Relaxed structures from a DFT study of interstitial H near the interface of HfO2 on Ge(001)

They can include metastable forms and reference structures, such as a clean host or a free molecule. Learned potentials proposed many of the starting structures, and made any amorphous part.

A periodic cell (Ge88H5Hf37O86, charge +1), relaxed in HSE06:
216
Lattice="11.3521 0 0 0 11.3521 0 -0.0988 -0.4446 27.7928" pbc="T T T"
Ge 0.321 2.399 0.469
Ge 8.105 5.479 0.525
Ge 5.855 7.93 0.493
Ge 2.617 0.018 0.615
Ge 5.074 3.2 0.64
Ge 3.269 4.973 0.648
Ge 11.014 8.709 0.575
Ge 8.797 11.218 0.702
Ge 9.75 6.951 1.749
Ge 7.067 9.75 1.731
Ge 4.181 1.339 1.926
Ge 1.427 4.053 1.929
Ge 4.19 6.865 1.929
Ge 6.897 4.05 2.037
Ge 1.297 9.861 1.997
Ge 10.074 1.362 2.077
Ge 11.273 5.562 3.174
Ge 5.654 11.201 3.197
Ge 2.775 8.374 3.276
Ge 8.443 8.383 3.285
Ge 2.757 2.647 3.434
Ge 8.478 2.72 3.353
Ge 5.624 5.576 3.453
Ge -0.001 11.236 3.526
Ge 7.061 1.238 4.693
Ge 9.897 4.197 4.72
Ge 1.344 6.945 4.665
Ge 4.229 9.82 4.682
Ge 4.191 4.111 4.784
Ge 7.056 7.021 4.79
Ge 9.854 9.777 4.766
Ge 1.408 1.298 4.913
Ge 5.664 2.693 6.124
Ge 2.77 5.565 6.124
Ge 11.317 8.366 6.124
Ge 11.303 2.778 6.192
Ge 8.5 5.611 6.172
Ge 5.631 8.442 6.167
Ge 2.869 11.215 6.212
Ge 8.464 11.229 6.153
Ge 7.066 4.148 7.535
Ge 4.184 6.996 7.536
Ge 1.388 9.784 7.546
Ge 4.288 1.315 7.608
Ge 9.874 1.324 7.562
Ge 1.395 4.192 7.597
Ge 9.923 7.008 7.611
Ge 7.072 9.847 7.593
Ge -0.028 -0.116 8.931
Ge 5.627 5.58 8.927
Ge 5.706 -0.088 9.027
Ge 2.849 2.771 8.976
Ge 8.497 2.78 8.976
Ge -0.001 5.608 9.02
Ge 2.787 8.391 8.985
Ge 8.524 8.47 9.011
Ge 1.399 1.315 10.3
Ge 7.055 7.018 10.314
Ge 4.236 9.817 10.343
Ge 7.13 1.362 10.418
Ge 4.237 4.217 10.43
Ge 9.95 4.172 10.4
Ge 1.371 7.041 10.474
Ge 9.957 9.886 10.476
Ge 2.824 -0.083 11.688
Ge 8.532 5.687 11.713
Ge 0.03 2.697 11.764
Ge 5.688 2.772 11.794
Ge 5.632 8.395 11.752
Ge 8.609 0.043 11.883
Ge 2.755 5.594 11.872
Ge 0.022 8.493 11.962
Ge 4.162 1.37 13.102
Ge 7.277 4.119 13.093
Ge 7.055 9.94 13.053
Ge 1.324 4.141 13.247
Ge 4.194 7.014 13.248
Ge 9.906 7.024 13.308
Ge 1.526 9.974 13.304
Ge 10.09 1.385 13.407
Ge 5.917 5.683 14.278
Ge 5.513 -0.13 14.412
Ge 9.112 3.328 14.548
Ge 10.823 5.11 14.478
Ge 8.222 8.402 14.507
Ge 2.688 2.606 14.602
Ge 3.205 8.795 14.641
O 6.808 7.255 14.687
Ge 0.407 0.195 14.864
O 4.387 10.073 15.241
H 6.307 0.552 15.54
O 1.625 1.418 15.549
O 3.813 3.208 15.745
H 11.277 5.375 15.9
O 5.886 5.268 16.003
O 8.664 3.08 16.239
O 2.592 8.536 16.241
O 8.068 8.87 16.228
O 3.034 5.792 16.261
O 11.044 10.817 16.254
O 8.498 5.999 16.658
Hf 6.636 7.166 16.825
O -0.022 7.954 17.03
O 5.038 8.167 17.157
Hf 4.047 4.495 17.338
O 4.338 0.642 17.415
Hf 7.509 4.229 17.433
Hf 1.853 6.947 17.398
O 8.074 0.582 17.53
O 5.797 3.098 17.507
Hf 4.088 9.871 17.575
O 2.128 10.661 17.581
Hf 2.406 1.276 17.917
O 2.324 3.323 17.906
O 0.291 5.668 17.862
Hf 6.224 1.21 18.047
Hf 0.304 9.761 17.953
Hf 8.149 9.905 18.11
Hf 9.866 6.76 18.157
O 6.154 10.367 18.237
O 5.858 5.704 18.327
O 7.663 7.788 18.502
Hf 9.723 1.596 18.594
O 0.49 1.281 18.656
O 9.924 10.898 18.682
O 2.849 5.652 18.798
O 10.479 3.534 18.903
O 8.321 5.312 18.933
O 1.914 8.356 18.868
O 8.036 2.779 18.96
O 9.962 8.63 19.016
Hf 0.997 4.245 19.136
O 4.032 9.913 19.597
O 2.846 1.105 19.888
Hf 6.804 6.512 19.898
O 5.793 0.996 19.955
O 4.238 3.727 19.957
O 0.61 10.274 20.007
O 10.259 6.133 20.079
O 7.898 10.221 20.153
Hf 9.143 4.159 20.416
O 5.999 8.221 20.53
O 10.056 1.502 20.648
O 1.203 2.914 20.735
Hf 2.444 9.126 20.7
Hf 9.833 9.934 20.696
Hf 5.839 10.283 20.66
Hf 0.883 0.905 20.82
Hf 3.414 5.432 20.788
O 1.316 5.406 20.879
Hf 4.429 2.082 20.985
O 7.884 5.55 21.299
O 3.355 7.383 21.267
O 5.381 5.808 21.424
O 10.495 4.364 21.922
Hf 10.902 6.615 21.921
O 9.434 8.339 21.854
O 8.113 3.144 21.973
O 0.803 8.297 21.972
O 4.153 9.589 22.039
O 1.931 10.841 22.043
O 10.747 10.967 22.239
O 5.342 0.361 22.331
Hf 5.118 7.793 22.374
O 8.121 0.359 22.532
O 3.135 1.783 22.495
Hf 1.008 3.924 22.5
O 3.04 4.443 22.547
O 5.33 3.154 22.626
Hf 9.462 1.746 22.7
Hf 6.778 4.556 22.676
O 6.693 9.285 22.739
O 0.296 1.953 23.08
Hf 3.551 -0.108 23.305
O 6.697 6.759 23.35
O 0.792 5.816 23.448
O 9.524 6.394 23.441
Hf 0.589 9.749 23.383
Hf 8.338 8.15 23.651
Hf 6.751 -0.177 23.844
Hf 3.765 3.249 23.998
O 2.457 9.694 24.222
O 4.518 7.492 24.316
O 9.466 3.351 24.418
O 10.334 8.937 24.401
O 1.672 3.634 24.586
O 7.246 4.663 24.617
O 9.612 0.906 24.674
O 4.908 10.492 24.729
O 2.882 1.362 24.88
O 4.685 4.742 24.942
O 8.015 9.877 24.873
O 6.963 1.521 24.985
Hf 0.889 1.644 25.043
O 0.382 -0.321 25.083
Hf 9.216 5.328 25.085
Hf 5.993 6.287 25.266
Hf 1.381 5.593 25.375
O 8.047 7.011 25.468
Hf 3.8 8.983 25.541
Hf 9.79 10.478 25.599
Hf 8.56 2.229 25.824
O 2.151 7.508 25.813
O 10.962 5.62 26.063
H 1.558 7.938 26.439
O 10.996 2.289 26.622
O 5.237 7.836 26.648
O 8.565 4.089 26.927
O 2.47 4.882 26.907
O 8.63 0.413 27.02
H 5.459 2.363 27.028
H 0.102 7.732 27.048
O 3.229 9.889 27.221
O 1.446 0.791 27.623
O 6.655 6.027 27.602
O 9.884 9.621 27.619

A periodic cell (Ge88H5Hf37O86, charge +1), relaxed in HSE06:
216
Lattice="11.3521 0 0 0 11.3521 0 -0.0988 -0.4446 27.7928" pbc="T T T"
Ge 11.058 8.827 0.441
Ge 0.408 2.482 0.5
Ge 8.161 5.534 0.51
Ge 5.878 7.974 0.508
Ge 2.691 0.061 0.61
Ge 8.751 0.007 0.661
Ge 5.109 3.286 0.663
Ge 3.322 5.093 0.726
Ge 9.826 7.037 1.668
Ge 7.091 9.817 1.724
Ge 4.227 1.401 1.936
Ge 10.103 1.424 2.049
Ge 1.492 4.114 1.977
Ge 6.948 4.125 2.047
Ge 4.259 6.934 2.015
Ge 1.31 9.918 1.958
Ge 11.299 5.629 3.161
Ge 8.497 8.43 3.245
Ge 5.682 11.246 3.21
Ge 2.783 8.44 3.28
Ge 8.514 2.77 3.353
Ge 2.809 2.692 3.465
Ge 5.68 5.615 3.503
Ge 0.016 11.282 3.501
Ge 7.099 1.276 4.699
Ge 9.926 4.248 4.717
Ge 1.369 6.988 4.672
Ge 4.244 9.868 4.691
Ge 4.237 4.147 4.82
Ge 7.117 7.076 4.793
Ge 9.884 9.813 4.758
Ge 1.424 1.331 4.907
Ge 5.696 2.709 6.149
Ge 2.788 5.595 6.138
Ge -0.02 8.393 6.133
Ge 11.318 2.806 6.191
Ge 8.526 5.641 6.184
Ge 5.652 8.47 6.163
Ge 2.872 11.243 6.221
Ge 8.485 11.25 6.16
Ge 4.207 7.021 7.55
Ge 4.297 1.328 7.618
Ge 9.892 1.343 7.573
Ge 1.413 4.205 7.604
Ge 7.095 4.167 7.553
Ge 9.944 7.025 7.625
Ge 1.4 9.803 7.563
Ge 7.083 9.864 7.601
Ge 5.634 5.581 8.941
Ge -0.023 -0.108 8.952
Ge 5.695 -0.091 9.038
Ge 2.853 2.77 8.991
Ge 8.509 2.784 9.001
Ge 0.005 5.603 9.029
Ge 2.792 8.4 9.006
Ge 8.526 8.472 9.018
Ge 1.406 1.313 10.332
Ge 7.064 7.01 10.326
Ge 7.116 1.355 10.423
Ge 4.239 4.207 10.445
Ge 9.97 4.163 10.429
Ge 4.228 9.824 10.382
Ge 1.37 7.026 10.485
Ge 9.952 9.879 10.486
Ge 8.536 5.669 11.731
Ge 2.803 -0.089 11.75
Ge 0.034 2.673 11.813
Ge 5.681 2.756 11.818
Ge 5.627 8.373 11.76
Ge 8.58 0.023 11.882
Ge 2.747 5.567 11.885
Ge 0.002 8.46 11.967
Ge 7.291 4.088 13.106
Ge 7.049 9.904 13.062
Ge 4.163 1.361 13.166
Ge 4.197 6.972 13.246
Ge 1.325 4.131 13.303
Ge 9.894 6.996 13.338
Ge 1.485 9.915 13.331
Ge 10.048 1.34 13.415
Ge 5.918 5.635 14.287
Ge 5.498 -0.193 14.431
Ge 10.808 5.087 14.527
Ge 8.194 8.36 14.531
Ge 9.11 3.287 14.586
Ge 3.176 8.724 14.643
Ge 2.617 2.532 14.679
O 6.777 7.216 14.687
Ge 0.271 0.067 14.887
O 4.362 10.002 15.227
O 1.484 1.32 15.512
H 6.315 0.461 15.561
O 5.877 5.188 15.997
H 11.254 5.347 15.953
O 3.486 2.834 16.148
O 2.578 8.45 16.247
O 7.997 8.805 16.241
O 8.673 3.016 16.283
O 10.907 10.755 16.31
O 2.996 5.631 16.393
O 8.46 5.94 16.674
Hf 6.573 7.108 16.832
O -0.009 7.898 17.036
O 4.969 8.086 17.169
O 4.312 0.533 17.334
Hf 7.469 4.181 17.443
Hf 1.811 6.896 17.445
O 8.053 0.492 17.49
O 5.753 3.027 17.511
Hf 3.951 4.388 17.572
Hf 4.009 9.809 17.557
O 2.07 10.643 17.563
Hf 2.408 1.312 17.683
O 0.237 5.636 17.928
Hf 6.188 1.106 17.962
Hf 0.23 9.699 18.032
O 2.181 3.322 18.141
Hf 8.151 9.809 18.141
Hf 9.809 6.713 18.19
O 6.088 10.283 18.232
O 5.811 5.622 18.345
Hf 9.705 1.546 18.501
O 7.583 7.704 18.512
O 0.484 1.197 18.562
O 9.85 10.884 18.794
O 2.767 5.669 18.926
O 1.829 8.316 18.922
O 9.836 8.612 18.855
O 8.018 2.711 18.959
O 10.442 3.459 18.97
O 8.299 5.248 18.954
Hf 0.876 4.277 19.302
O 3.935 9.862 19.578
O 2.871 1.129 19.741
O 5.735 0.976 19.863
O 4.225 3.771 19.888
Hf 6.757 6.434 19.906
O 0.527 10.195 20.086
O 7.761 10.181 20.123
O 10.225 6.107 20.189
Hf 9.041 4.02 20.448
O 5.957 8.163 20.509
Hf 5.747 10.239 20.548
Hf 0.986 0.859 20.605
O 10.054 1.339 20.574
O 1.231 2.865 20.837
Hf 2.409 9.091 20.755
Hf 4.411 2.09 20.886
Hf 3.377 5.429 20.878
Hf 9.611 10.383 20.908
O 1.223 5.43 21.044
O 7.83 5.44 21.309
O 3.333 7.357 21.362
O 5.351 5.785 21.462
O 10.432 3.857 21.915
Hf 10.961 6.751 21.943
O 9.568 8.574 21.902
O 8.039 3.016 22.024
O 4.178 9.561 22.036
O 2.01 10.846 21.978
O 5.434 0.326 22.227
O 0.923 8.305 22.208
O 8.372 0.154 22.329
O 10.895 -0.105 22.354
Hf 5.172 7.77 22.384
O 3.207 1.757 22.469
O 5.323 3.161 22.508
Hf 0.992 3.864 22.629
O 3.012 4.398 22.58
Hf 9.666 1.846 22.729
Hf 6.769 4.507 22.734
O 6.752 9.236 22.717
Hf 3.644 -0.103 23.251
O 9.516 6.432 23.349
O 6.75 6.703 23.359
Hf 0.587 9.922 23.441
O 0.336 2.063 23.453
O 0.59 5.675 23.547
Hf 8.379 8.203 23.63
Hf 6.879 -0.154 23.679
Hf 3.871 3.211 23.985
H 2.042 7.647 24.329
O 4.631 7.557 24.335
O 2.456 9.879 24.301
O 9.481 3.38 24.421
O 10.328 9.068 24.423
O 9.252 0.945 24.601
O 5.007 10.456 24.649
O 6.7 1.62 24.741
O 1.866 3.679 24.744
O 7.331 4.575 24.698
O 4.825 4.745 24.843
O 3.116 1.396 24.903
O 7.963 9.88 24.875
Hf 9.306 5.362 25.049
O 0.28 -0.157 25.147
Hf 1.141 1.683 25.274
Hf 6.06 6.314 25.287
O 2.133 7.477 25.276
O 8.104 7.008 25.448
Hf 1.362 5.57 25.476
Hf 3.862 9.052 25.522
Hf 8.236 2.397 25.646
Hf 9.698 10.609 25.592
O 10.93 5.659 26.178
O 11.206 2.478 26.664
O 5.21 7.833 26.672
O 8.567 4.109 26.93
H 0.259 8.007 26.911
O 8.498 0.568 26.988
H 5.481 2.453 27.04
O 2.544 5.233 27.035
O 3.335 9.936 27.231
O 1.56 0.879 27.593
O 6.693 6.084 27.607
O 9.85 9.755 27.587

A periodic cell (Ge88H5Hf37O86, charge -1), relaxed in HSE06:
216
Lattice="11.3521 0 0 0 11.3521 0 -0.0988 -0.4446 27.7928" pbc="T T T"
Ge 3.24 5.024 0.44
Ge 0.335 2.424 0.493
Ge 5.918 7.97 0.512
Ge 11.119 8.766 0.457
Ge 5.089 3.26 0.587
Ge 8.184 5.532 0.55
Ge 2.666 0.078 0.669
Ge 8.829 11.25 0.707
Ge 9.845 7.033 1.696
Ge 7.102 9.8 1.744
Ge 4.168 6.888 1.83
Ge 4.217 1.428 1.939
Ge 1.47 4.125 1.87
Ge 6.92 4.086 2.006
Ge 1.31 9.902 1.99
Ge 10.094 1.385 2.096
Ge 11.314 5.611 3.143
Ge 2.796 8.404 3.235
Ge 5.678 11.255 3.192
Ge 8.487 2.752 3.345
Ge 8.505 8.426 3.258
Ge 2.786 2.735 3.417
Ge 5.614 5.615 3.39
Ge 0.032 11.268 3.533
Ge 1.38 6.981 4.65
Ge 7.086 1.271 4.698
Ge 9.925 4.237 4.689
Ge 7.078 7.05 4.731
Ge 4.25 9.848 4.655
Ge 4.223 4.165 4.779
Ge 9.888 9.809 4.769
Ge 1.444 1.352 4.887
Ge 5.683 2.727 6.118
Ge 2.797 5.603 6.121
Ge 8.513 5.641 6.141
Ge -0.006 8.389 6.12
Ge 5.665 8.469 6.133
Ge 8.492 -0.095 6.15
Ge 11.327 2.813 6.172
Ge 2.892 11.25 6.189
Ge 7.092 4.176 7.524
Ge 4.221 7.026 7.521
Ge 1.415 9.815 7.536
Ge 4.31 1.339 7.6
Ge 9.905 1.353 7.55
Ge 1.42 4.218 7.585
Ge 9.94 7.028 7.597
Ge 7.099 9.865 7.577
Ge -0.009 -0.095 8.928
Ge 5.651 5.603 8.925
Ge 5.733 -0.072 9.012
Ge 2.864 2.788 8.973
Ge 8.522 2.801 8.965
Ge 0.017 5.623 9.009
Ge 2.817 8.412 8.97
Ge 8.542 8.487 9.006
Ge 1.417 1.328 10.305
Ge 7.077 7.035 10.321
Ge 4.272 9.825 10.329
Ge 7.16 1.373 10.407
Ge 4.255 4.233 10.427
Ge 9.972 4.184 10.396
Ge 1.398 7.053 10.46
Ge 9.973 9.901 10.476
Ge 2.855 -0.089 11.666
Ge 8.558 5.698 11.715
Ge 0.037 2.703 11.772
Ge 5.713 2.777 11.78
Ge 5.648 8.404 11.765
Ge 8.624 0.054 11.897
Ge 2.77 5.604 11.878
Ge 0.047 8.498 11.95
Ge 4.191 1.36 13.072
Ge 7.298 4.126 13.084
Ge 7.07 9.944 13.075
Ge 1.337 4.143 13.252
Ge 4.203 7.024 13.269
Ge 9.939 7.03 13.314
Ge 1.564 9.961 13.277
Ge 10.114 1.384 13.433
Ge 5.939 5.69 14.273
Ge 5.504 -0.138 14.427
Ge 10.841 5.113 14.503
Ge 8.258 8.403 14.519
Ge 2.723 2.597 14.563
Ge 9.117 3.335 14.563
O 6.859 7.242 14.686
Ge 3.187 8.773 14.691
Ge 0.467 0.163 14.849
O 4.356 10.081 15.244
H 6.285 0.564 15.543
O 1.692 1.383 15.489
O 3.892 3.282 15.6
H 11.289 5.385 15.927
O 5.897 5.287 15.992
O 8.619 3.098 16.229
O 2.95 5.759 16.196
O 8.111 8.851 16.235
O 11.155 10.64 16.167
O 2.555 8.498 16.274
O 8.525 5.988 16.718
Hf 6.678 7.167 16.845
O -0.045 7.84 17.084
O 5.061 8.167 17.11
Hf 4.069 4.516 17.271
Hf 1.848 6.862 17.448
O 4.335 0.674 17.45
O 5.778 3.098 17.491
Hf 7.489 4.223 17.479
O 8.1 0.601 17.568
Hf 4.147 9.884 17.614
O 2.141 10.643 17.625
O 2.469 3.292 17.88
Hf 2.405 1.233 17.992
O 0.3 5.568 17.999
Hf 0.333 9.664 17.959
O 6.182 10.402 18.045
Hf 6.239 1.224 18.117
Hf 8.153 9.902 18.121
O 0.41 1.657 18.275
O 5.872 5.698 18.307
Hf 9.88 6.708 18.279
O 7.656 7.801 18.543
Hf 9.719 1.55 18.631
O 9.997 10.842 18.561
O 3.036 5.723 18.737
O 1.871 8.34 18.898
O 7.929 2.737 18.994
O 10.282 3.52 19.012
O 8.266 5.323 18.987
Hf 0.882 3.895 19.061
O 10.04 8.587 19.125
O 4.114 9.851 19.622
O 2.786 0.991 19.946
Hf 6.744 6.502 19.938
O 5.75 0.913 20.001
O 0.649 10.398 20.008
O 4.204 3.645 20.06
O 7.899 10.259 20.129
O 10.154 6.064 20.24
Hf 8.961 4.119 20.503
O 10.057 1.157 20.644
O 6 8.207 20.604
O 1.128 2.722 20.725
O 1.269 5.158 20.716
Hf 3.333 5.376 20.739
Hf 2.462 9.125 20.723
Hf 9.885 10.058 20.719
Hf 5.883 10.269 20.843
Hf 4.36 1.987 21.062
Hf 0.925 0.767 21.179
O 3.272 7.342 21.305
O 7.745 5.507 21.365
O 5.289 5.787 21.447
O 0.769 8.326 21.849
O 10.333 3.816 21.912
Hf 10.834 6.778 21.939
O 9.39 8.437 21.88
O 7.904 3.092 22.021
O 4.144 9.556 22.087
O 1.966 10.676 22.202
O 10.817 10.822 22.348
O 5.284 0.363 22.4
Hf 0.934 3.84 22.448
Hf 5.032 7.75 22.412
O 2.987 1.708 22.52
O 2.958 4.444 22.549
O 8.095 0.404 22.598
Hf 9.431 1.835 22.728
O 5.204 3.075 22.693
O 6.673 9.358 22.736
Hf 6.615 4.522 22.756
O 0.289 1.823 23.076
O 0.594 5.68 23.278
O 9.438 6.438 23.382
O 6.665 6.795 23.354
Hf 3.549 -0.155 23.479
Hf 8.287 8.239 23.649
Hf 0.634 9.529 23.567
Hf 6.703 -0.11 23.947
Hf 3.639 3.292 24.034
H 0.867 7.705 24.34
O 9.492 3.402 24.441
O 4.519 7.509 24.358
O 10.172 8.989 24.427
O 2.479 9.667 24.4
O 1.555 3.621 24.513
O 7.276 4.691 24.645
O 9.63 0.984 24.693
O 4.746 4.771 24.803
O 4.925 10.518 24.795
O 2.845 1.382 24.946
O 7.928 9.937 24.943
O 0.363 -0.347 25.13
O 6.98 1.598 25.054
Hf 0.849 1.653 25.059
Hf 9.245 5.4 25.052
Hf 1.368 5.901 25.25
Hf 6.027 6.334 25.262
O 8.042 7.051 25.467
Hf 9.747 10.537 25.591
Hf 3.666 8.803 25.75
Hf 8.59 2.304 25.861
O 10.972 5.785 26.017
O 2.383 7.379 26.176
O 10.966 2.287 26.664
O 2.455 4.714 26.666
O 5.368 7.881 26.662
O 8.631 4.157 26.948
H 5.503 2.346 27.009
H 0.387 7.943 26.969
O 8.624 0.473 27.057
O 3.421 9.986 27.362
O 9.897 9.663 27.609
O 1.467 0.823 27.663
O 6.714 6.058 27.665

A periodic cell (Ge88H5Hf37O86, charge -1), relaxed in HSE06:
216
Lattice="11.3521 0 0 0 11.3521 0 -0.0988 -0.4446 27.7928" pbc="T T T"
Ge 0.339 2.36 0.472
Ge 5.836 7.931 0.52
Ge 11.137 8.697 0.478
Ge 5.061 3.226 0.614
Ge 3.228 5 0.589
Ge 8.118 5.489 0.577
Ge 8.858 11.169 0.673
Ge 2.646 11.333 0.687
Ge 9.823 6.977 1.697
Ge 7.089 9.75 1.714
Ge 4.198 1.366 1.935
Ge 1.443 4.038 1.921
Ge 4.17 6.857 1.935
Ge 6.885 4.044 2.046
Ge 1.29 9.846 2.041
Ge 10.08 1.339 2.077
Ge 11.293 5.561 3.155
Ge 5.681 11.214 3.185
Ge 8.479 2.705 3.345
Ge 2.779 8.369 3.296
Ge 8.487 8.384 3.251
Ge 2.778 2.661 3.445
Ge 5.616 5.573 3.457
Ge 0.011 11.244 3.55
Ge 7.074 1.234 4.703
Ge 9.908 4.195 4.701
Ge 1.354 6.933 4.674
Ge 4.252 9.826 4.673
Ge 4.201 4.116 4.806
Ge 7.082 7.025 4.762
Ge 9.863 9.777 4.77
Ge 1.427 1.308 4.92
Ge 5.678 2.692 6.133
Ge 2.781 5.568 6.141
Ge 11.328 8.363 6.126
Ge 11.316 2.787 6.19
Ge 8.513 5.611 6.158
Ge 5.66 8.447 6.154
Ge 2.89 11.218 6.211
Ge 8.477 11.228 6.162
Ge 7.083 4.153 7.535
Ge 4.208 7.005 7.532
Ge 1.406 9.785 7.543
Ge 4.302 1.316 7.617
Ge 9.892 1.328 7.562
Ge 1.404 4.196 7.606
Ge 9.933 7.006 7.611
Ge 7.086 9.848 7.599
Ge -0.011 -0.114 8.931
Ge 5.646 5.589 8.93
Ge 5.719 -0.089 9.035
Ge 2.861 2.775 8.982
Ge 8.514 2.785 8.977
Ge 0.011 5.614 9.029
Ge 2.809 8.397 8.985
Ge 8.54 8.473 9.014
Ge 1.414 1.315 10.305
Ge 7.068 7.03 10.322
Ge 7.147 1.365 10.419
Ge 4.248 4.228 10.431
Ge 9.962 4.176 10.407
Ge 4.253 9.817 10.355
Ge 1.389 7.05 10.479
Ge 9.974 9.887 10.481
Ge 2.838 -0.083 11.693
Ge 8.549 5.701 11.717
Ge 0.042 2.696 11.766
Ge 5.7 2.778 11.787
Ge 5.649 8.399 11.773
Ge 8.623 0.042 11.888
Ge 2.774 5.608 11.883
Ge 0.042 8.499 11.975
Ge 4.183 1.371 13.095
Ge 7.282 4.135 13.08
Ge 7.076 9.945 13.077
Ge 1.337 4.147 13.24
Ge 4.206 7.028 13.278
Ge 9.919 7.033 13.325
Ge 1.549 9.977 13.319
Ge 10.106 1.379 13.411
Ge 5.937 5.696 14.291
Ge 5.532 -0.113 14.428
Ge 9.111 3.329 14.524
Ge 10.831 5.104 14.479
Ge 8.243 8.41 14.546
Ge 2.707 2.613 14.583
O 6.827 7.263 14.701
Ge 3.236 8.822 14.674
Ge 0.434 0.203 14.879
O 4.408 10.102 15.252
H 6.32 0.59 15.542
O 1.637 1.44 15.506
O 3.872 3.257 15.655
H 11.294 5.349 15.903
O 5.917 5.269 16.007
O 8.624 3.075 16.191
O 3.079 5.815 16.225
O 2.601 8.543 16.246
O 8.103 8.863 16.257
O 11.087 10.828 16.278
O 8.525 5.99 16.646
Hf 6.66 7.179 16.862
O 0.041 7.93 17.008
O 5.076 8.21 17.153
Hf 4.08 4.501 17.301
Hf 7.499 4.222 17.424
Hf 1.899 6.948 17.409
O 4.408 0.662 17.512
O 5.799 3.09 17.51
O 8.147 0.549 17.566
O 2.195 10.694 17.569
Hf 4.154 9.897 17.7
O 0.343 5.639 17.832
O 2.393 3.297 17.862
Hf 0.393 9.744 17.961
Hf 6.313 1.229 18.148
Hf 2.479 1.268 18.052
Hf 9.91 6.711 18.118
Hf 8.218 9.895 18.21
O 5.875 5.73 18.327
O 6.215 10.386 18.299
O 7.69 7.778 18.525
Hf 9.763 1.569 18.617
O 0.524 1.351 18.68
O 10.461 3.551 18.835
O 2.906 5.615 18.755
O 10.005 10.887 18.795
O 8.007 2.729 18.917
O 8.298 5.268 18.931
O 1.964 8.37 18.857
O 10.012 8.6 18.932
Hf 1.014 4.18 19.098
O 4.076 9.924 19.694
Hf 6.832 6.517 19.937
O 5.864 0.991 20.046
O 2.874 1.104 19.989
O 4.273 3.68 20.012
O 10.24 6.109 20.026
O 0.751 10.34 19.966
O 7.988 10.153 20.22
Hf 9.139 4.1 20.398
O 6.026 8.225 20.577
O 10.007 1.682 20.653
O 1.193 2.913 20.742
Hf 10.011 9.695 20.738
O 1.345 5.359 20.787
Hf 3.434 5.404 20.756
Hf 2.444 9.14 20.805
Hf 5.947 10.289 20.789
Hf 0.844 0.917 20.894
Hf 4.473 2.062 21.092
O 3.391 7.363 21.188
O 7.928 5.538 21.306
O 5.406 5.792 21.413
O 0.236 8.455 21.587
O 9.131 8.2 21.832
O 10.455 4.409 21.906
Hf 10.667 6.613 21.923
O 8.075 3.143 21.976
O 10.711 -0.343 22.148
O 4.144 9.608 22.118
O 1.908 10.898 22.117
O 5.331 0.388 22.409
Hf 5.069 7.799 22.387
Hf 0.983 4.012 22.466
O 8.006 0.393 22.581
O 3.141 1.815 22.573
O 3.022 4.512 22.558
Hf 9.392 1.713 22.679
O 5.312 3.205 22.705
Hf 6.784 4.579 22.695
H 2.076 8.577 22.707
O 6.641 9.319 22.78
O 0.256 1.999 23.033
Hf 0.669 9.696 23.343
Hf 3.549 -0.084 23.418
O 0.715 5.946 23.367
O 6.65 6.755 23.358
O 9.403 6.368 23.506
Hf 8.252 8.157 23.686
Hf 6.685 -0.173 23.969
Hf 3.696 3.319 24.042
O 4.515 7.538 24.332
O 10.305 8.953 24.303
O 2.406 9.924 24.45
O 9.429 3.378 24.464
O 1.595 3.725 24.533
O 9.547 0.918 24.662
O 7.178 4.671 24.655
O 4.886 10.504 24.794
O 7.994 9.88 24.92
O 0.332 -0.253 24.975
O 2.839 1.486 24.96
Hf 0.85 1.719 24.981
O 4.606 4.776 25.046
O 6.913 1.531 25.102
Hf 9.151 5.343 25.163
Hf 1.329 5.77 25.344
Hf 5.932 6.304 25.282
O 7.961 7.026 25.528
Hf 9.817 10.476 25.539
Hf 3.596 8.871 25.628
O 2.091 7.532 25.736
Hf 8.549 2.227 25.85
O 10.892 5.741 26.065
O 11.013 2.272 26.636
O 5.172 7.779 26.692
O 2.352 4.895 26.893
O 8.68 0.398 27.031
H 5.478 2.349 27.027
O 8.549 4.081 26.984
H 0.486 7.879 27.03
O 3.356 9.844 27.381
O 9.943 9.593 27.573
O 1.427 0.702 27.69
O 6.655 6.026 27.692
